crystal	space group	system	theory	remark	result
Fe2 Pd3 Pt3	No. 99	-	DFT-PBEsol	-	net magnetization 1.05 Bohr magnetons per atom
GaAlN2	P-6m2	-	DFT (r2SCAN)	without LO-TO splitting	ω_max(Γ) 685 cm^-1
ordered Y₅Ge₁.₅Si₁.₅	No. 189	ε_[0001] = -1.5%, uniaxial	PET-OMAD-S (machine-learned potential)	-	strain-induced change in total energy 1.626 meV atom⁻¹; stress along the uniaxial loading direction (positive for tension) -1.440 GPa
Hf2 N3 Zr2	No. 160	-	PET-OMAD-S (machine-learned potential)	-	K_0 196 GPa
RbNaLi2O2	Pmn21	+2.4% uniaxial strain along [001], other dimensions held	PBE0@PBE	-	calculated lowest direct bandgap 3.766 eV
Rb1 S1 Se1 Ti1	No. 25	cell parameters taken from KTiSSe	DFT-PBE	-	electronic DOS in a window of about ±0.2 eV centered on the Fermi energy 0.596 states/eV per atom; average Fermi velocity 1.409 10⁵ m/s; spin polarization P close to the Fermi level 88.04 %; largest single-site spin moment (m_max) 1.160 μB
As2 Cr1 Ni1 Se6	No. 5	at p = 8 GPa	DFT-PBE	-	electronic DOS in a window of about ±0.2 eV centered on the Fermi energy 0.285 states/eV per atom; spin polarization P close to the Fermi level -0.13 %; largest single-site spin moment (m_max) 2.290 μB
PbSrSn2O6	P-6m2	at 3 GPa	DFT (r2SCAN)	-	cell volume per atom 14.7 Å3/atom
S3 Se1 Sn1 Zr1	No. 156	-1.2% biaxial strain parallel to (0001)	MACE-MPA-0+D3(BJ) (machine-learned potential)	-	strain-induced change in total energy 3.368 meV atom⁻¹; mean in-plane stress σ_∥ (positive = tensile) -2.014 GPa
Sc3AlN4	P2/c	-	DFT-PBEsol	-	cell volume per atom 10.5 Å3/atom
Hf1 O8 Si2 Zr1	No. 21	ε_[100] = +0.5%, uniaxial	DFT-PBE	-	longest Zr bond length in the first coordination shell 2.185 Å; mean ε_trans -0.165 %
Ag1 Ru1	No. 166	-	DFT-PBE	-	cell volume per atom 15.7 Å3/atom